Simulation summary

## GaSb [F-43m], struck Sb lattice atom, bonded to 4 Ga, 144-atom cell at 0 K, kicked along [-0.08 -1 -0.75], 33° from pointing at a bonded neighbour, on a line that passes 0.7 Å from the Sb atom 4.3 Å ahead, one trajectory after a recoil of 17.2 eV
r2SCAN molecular dynamics results
PKA kinetic energy at t = 75.79 fs: 2.78 eV
PKA kinetic energy at t = 113.71 fs: 0.55 eV
PKA kinetic energy at t = 173.84 fs: 0.02 eV
PKA kinetic energy at t = 256.34 fs: 0.08 eV
PKA kinetic energy at t = 383.84 fs: 0.25 eV
PKA kinetic energy at t = 578.84 fs: 0.30 eV

## HfO2, recoiling O atom, monoclinic baddeleyite structure, axes a < b < c, β = 99°, bonded to 3 Hf, 192-atom cell at 0 K, kicked about 3° off [001], 69° from pointing at a bonded neighbour, on a line that passes 1.0 Å from the O atom 2.6 Å ahead, one trajectory after a recoil of 24.8 eV
r2SCAN molecular dynamics results
remark: may be off, as a trajectory didn't conserve energy well
PKA kinetic energy at t = 28 fs: 8.53 eV
PKA kinetic energy at t = 42.11 fs: 4.37 eV
PKA kinetic energy at t = 63.14 fs: 0.63 eV
PKA kinetic energy at t = 95 fs: 0.03 eV
PKA kinetic energy at t = 141.18 fs: 0.95 eV
PKA kinetic energy at t = 210.24 fs: 0.14 eV

## GaP [F-43m], struck Ga lattice atom, bonded to 4 P, 144-atom cell at 0 K, kicked along [-1 -0.72 0.65], 11° from pointing at a bonded neighbour, on a line that passes 0.5 Å from the P atom 2.3 Å ahead, one trajectory after a recoil of 17.2 eV
r2SCAN molecular dynamics results
PKA kinetic energy at t = 650.77 fs: 0.36 eV

## AlAs [F-43m], struck Al lattice atom, bonded to 4 As, 144-atom cell at 0 K, kicked about 3° off [110], 38° from pointing at a bonded neighbour, on a line that passes 0.2 Å from the Al atom 4.0 Å ahead, one trajectory after a recoil of 11.9 eV
r2SCAN molecular dynamics results
PKA kinetic energy at t = 37.33 fs: 4.48 eV
PKA kinetic energy at t = 53.33 fs: 2.00 eV
PKA kinetic energy at t = 82.07 fs: 0.78 eV
PKA kinetic energy at t = 120.8 fs: 0.83 eV
PKA kinetic energy at t = 183.79 fs: 0.28 eV
PKA kinetic energy at t = 271.44 fs: 0.02 eV

## Si2N2O, struck Si lattice atom, sinoite structure, axes c < b < a, bonded to 3 N and 1 O, 200-atom cell at 0 K, kicked along [-0.32 1 -0.84], 36° from pointing at a bonded neighbour, on a line that passes 1.0 Å from the O atom 3.6 Å ahead, one trajectory after a recoil of 61.6 eV
r2SCAN molecular dynamics results
PKA kinetic energy at t = 3.29 fs: 51.74 eV
PKA kinetic energy at t = 4.99 fs: 42.93 eV
PKA kinetic energy at t = 7.5 fs: 37.59 eV
PKA kinetic energy at t = 10.95 fs: 33.57 eV
PKA kinetic energy at t = 16.13 fs: 26.20 eV
PKA kinetic energy at t = 25.22 fs: 10.69 eV

## WSe2, struck W lattice atom, 2H polytype, bonded to 6 Se, 150-atom cell at 0 K, at r2SCAN+rVV10's lattice, kicked along [-0.32 1 -0.68 -0.47], 16° from pointing at a bonded neighbour, on a line that passes 0.7 Å from the Se atom 2.4 Å ahead, one trajectory after a recoil of 29.7 eV
r2SCAN molecular dynamics results
PKA kinetic energy at t = 9.15 fs: 26.20 eV
PKA kinetic energy at t = 13.53 fs: 21.57 eV
PKA kinetic energy at t = 18.46 fs: 14.88 eV
PKA kinetic energy at t = 28.35 fs: 6.93 eV
PKA kinetic energy at t = 41.4 fs: 5.44 eV
PKA kinetic energy at t = 62.58 fs: 5.35 eV

## BN [F-43m], recoiling B atom, bonded to 4 N, 184-atom cell at 0 K, kicked along [-1 1 0.2], 43° from pointing at a bonded neighbour, on a line that passes 0.3 Å from the B atom 2.5 Å ahead, one trajectory after a recoil of 117 eV
r2SCAN molecular dynamics results
PKA kinetic energy at t = 257.2 fs: 0.60 eV

## InGaZnO4, struck O lattice atom, layered, Ga/Zn-ordered structure, axes b < a < c, bonded to 2 Ga and 2 Zn, 182-atom cell at 0 K, kicked about 3° off the line of one of its bonds, away from that neighbour, 62° from pointing at a bonded neighbour, 102° from the c axis, on a line that passes 1.0 Å from the O atom 4.2 Å ahead, one trajectory after a recoil of 15.7 eV
r2SCAN molecular dynamics results
remark: may be off, as a trajectory didn't conserve energy well
PKA kinetic energy at t = 2.45 fs: 14.97 eV
PKA kinetic energy at t = 4.09 fs: 14.17 eV
PKA kinetic energy at t = 5.75 fs: 13.35 eV
PKA kinetic energy at t = 8.34 fs: 12.28 eV
PKA kinetic energy at t = 12.9 fs: 10.47 eV
PKA kinetic energy at t = 18.87 fs: 7.19 eV